First-principles data

Q: What does LAK on r2SCAN geometries give for a Zn atom (bonded to 5 O; to 4 O without the defect; 3.71 Å from the defect) at an O vacancy with one H 3.0 Å away (charge -1; as H on metal; the missing O was bonded to 1 In and 3 Zn; the metals nearest to the vacant site are Zn at 1.4 Å, Zn at 1.5 Å, In at 2.1 Å, Zn at 2.5 Å and Zn at 3.2 Å) in In-Zn-O in the amorphous phase (In:Zn at. ratio 1:3) (remark: such values missed their lab check; a learned potential made the glass; it may ionize in a larger cell; metals trap two of the electrons, and in HSE06 such forms are almost never as stable as charge +1)?
A: The QCC C_Q for Zn-67 is -18.6 MHz.

Task: estimate the LAK + Landauer transport result for substitutional C (Si site) at the (111) twin boundary of NiSi in the MnP structure (0.88 solute atoms per nm²) (remark: the same calculation in r2SCAN missed its lab check on pure metals' clean boundaries; may not be converged).
Answer: solute-induced increase in specific grain boundary resistance 0.020 fΩ m², areal resistance 1.65 fΩ m², mean electron reflection probability 50.1 % and Landauer conductance per unit area 0.3033 ×10¹⁵ S/m²

Task: estimate the optB86b-vdW on r2SCAN geometries result for Zn migration by the interstitial mechanism in VN (space group P-6m2) (remark: not checked against measurements).
Answer: activation energy for migration in three dimensions 2.35 eV and formation energy of the highest transition state for Zn migration, referenced to bulk Zn 12.08 eV

Q: What does harmonic transition-state theory on rev-vdW-DF2 give for the reaction HfCp2NCl* → HfCp2Cl* + N* on Hf/N-terminated HfN(100) (remark: this method missed its lab check on barriers; only an estimate, as no saddle converged)?
A: The decadic logarithm of the forward rate coefficient in s⁻¹ at 200 °C is -15.1, the decadic logarithm of the forward rate coefficient in s⁻¹ at 300 °C is -10.5, the decadic logarithm of the forward rate coefficient in s⁻¹ at 400 °C is -7.3 and the log10 of the backward rate constant in site⁻¹ s⁻¹ at 300 °C and unit coverages is 4.8.

Q: What does r2SCAN give for a Ga vacancy with added 3 H near the interface of amorphous Al2O3 on β-Ga2O3(-201) (2.3 Å into the β-Ga2O3 from interface 1) (remark: one site in one model; includes a wider rearrangement of the stack; not checked against measurements)?
A: The binding energy (positive if bound) relative to 3 separate atoms of interstitial H 4.3 Å into the β-Ga2O3 (Fermi level at the VBM of β-Ga2O3) is 1.48 eV.

Q: What does r2SCAN give for a (V_O + 2F) defect near the interface of Si$_{4}$O$_{5}$N$_{2}$ with the Si(001) substrate (1.5 Å into the amorphous Si4O5N2 from interface 1) (remark: one site in one model; not checked against measurements)?
A: The energy of the passivation reaction with respect to free F$_{2}$ molecules, for a Fermi level at the center of the Si bandgap (negative values exothermic) is -8.65 eV and the passivation reaction energy (negative if exothermic) from 2 HF, releasing H2 (Fermi level at mid-gap of Si) is -3.01 eV.

Task: estimate the optB86b-vdW on r2SCAN geometries result for Zn migration by the vacancy mechanism in NbSi2 (space group P6222) (on Si's site, paired with a vacancy of Si) (remark: not checked against measurements).
Answer: solute–vacancy binding energy (positive = attractive) -0.01 eV

Q: What does HSE06+D3(BJ) give for an O vacancy with added 2 F near the interface of amorphous Al2O3 on monolayer WSe2 (1.7 Å into the amorphous Al2O3 from interface 1) (remark: one site in one model)?
A: The spin-only total magnetic moment of the supercell, charge state 0 is 0.00 Bohr magnetons.